Computed values

InGaMgO4 (space group Imma, no. 74) by GGA-PBEsol -> polycrystalline transverse sound velocity 3.471 km/s, ΘD (elastic) 510.2 K
Zr2MnTi3Nb3Au3 (space group Cmm2, no. 35) by PET-OMat-S (machine-learned potential) -> polycrystalline transverse sound velocity 1.959 km/s, ΘD (elastic) 251.2 K
SnSi4C5 (space group I-4m2, no. 119) by GFN1-xTB (tight binding) -> polycrystalline transverse sound velocity 5.372 km/s, ΘD (elastic) 782.8 K
TiIrPtCo (space group Pmmm, no. 47) by GGA-PBEsol -> polycrystalline transverse sound velocity 3.308 km/s, ΘD (elastic) 461.3 K
Pt8Pd3Au (space group C2/m) by EAM (force field) -> polycrystalline transverse sound velocity 1.709 km/s, ΘD (elastic) 233.2 K
Li2InAlS2Se2 (space group P1, no. 1) by GGA-PBEsol -> polycrystalline transverse sound velocity 2.198 km/s, ΘD (elastic) 259.1 K
La6SbAs2Te3 (space group C2/m) by PET-MAD-S 1.6 (machine-learned potential) -> polycrystalline transverse sound velocity 2.149 km/s, ΘD (elastic) 222.9 K
In4AlAs2Sb3 (space group Cm, no. 8) by MACE-MPA-0+D3(BJ) (machine-learned potential) -> polycrystalline transverse sound velocity 1.877 km/s, ΘD (elastic) 200.0 K
Sr2NiAu3Zn4 (space group Amm2, no. 38) by MACE-MPA-0 (machine-learned potential) -> polycrystalline transverse sound velocity 1.429 km/s, ΘD (elastic) 173.4 K
KRb3AuICl2 (space group Pm, no. 6) by MACE-MPA-0 (machine-learned potential) -> polycrystalline transverse sound velocity 1.357 km/s, ΘD (elastic) 131.1 K
TiAl (space group Pmma, no. 51) by r²SCAN -> polycrystalline transverse sound velocity 4.274 km/s, ΘD (elastic) 560.9 K
Mg2BN2Cl (space group C2/c, no. 15) by GGA-PBEsol -> polycrystalline transverse sound velocity 3.275 km/s, ΘD (elastic) 445.5 K
Sn3Ge3Se3STe2 (space group Cm, no. 8) by r²SCAN -> polycrystalline transverse sound velocity 1.822 km/s, ΘD (elastic) 200.1 K
BaSrMg4In2Ga2 (space group Amm2, no. 38) by PET-MAD-S 1.6 (machine-learned potential) -> polycrystalline transverse sound velocity 2.283 km/s, ΘD (elastic) 251.4 K
TaNbNi6 (space group Cmmm, no. 65) by PET-OMAD-S (machine-learned potential) -> polycrystalline transverse sound velocity 3.070 km/s, ΘD (elastic) 446.8 K
CaZnGa4O8 (space group F-43m, no. 216) by PET-MAD-S 1.6 (machine-learned potential) -> polycrystalline transverse sound velocity 3.114 km/s, ΘD (elastic) 468.7 K